YF3 bulk phase [Pnma], etch reaction YF3(s) + 3 HCl(g) → YCl3(g) + 3 HF(g) / HSE06-D3(BJ)//r2SCAN+rVV10 (remark: only r2SCAN+rVV10 has a lab check's verdict) / overall energy of reaction per atom etched 4.44 eV
amorphous AlF3 model, reaction Al* + 3 F* + 3 Hacac(g) → Al vacancy + Al(acac)3(g) + 3 HF(g) at a top Al atom (originally bonded to 5 F), in-plane supercell area: 1.39 nm2 / r2SCAN+rVV10 (remark: this method missed its lab check on which materials etch; one site of one small amorphous model) / overall energy of reaction per atom etched 3.18 eV
Cl-terminated (-111) surface of monoclinic HfO2 with 9.2 Cl atoms per nm², reaction Hf* + 4 Cl* + Hdmae(g) → Hf vacancy + HfCl3(dmae)(g) + HCl(g) (dmae = 2-dimethylaminoethoxide) at a top Hf atom (originally bonded to 4 O and 3 Cl), in-plane supercell area: 1.31 nm2 / ωB97M-V//r2SCAN+rVV10 (remark: r2SCAN+rVV10 missed its lab check on which materials etch; includes the strain of a crowded layer; may include a rearrangement of the surface) / overall energy of reaction per atom etched 1.14 eV
amorphous HfF4 model, reaction Hf* + 4 F* + 3 Hacac(g) → Hf vacancy + HfF(acac)3(g) + 3 HF(g) at a top Hf atom (originally bonded to 6 F), in-plane supercell area: 1.39 nm2 / ωB97M-V//r2SCAN+rVV10 (remark: r2SCAN+rVV10 missed its lab check on which materials etch; one site of one small amorphous model) / overall energy of reaction per atom etched 2.49 eV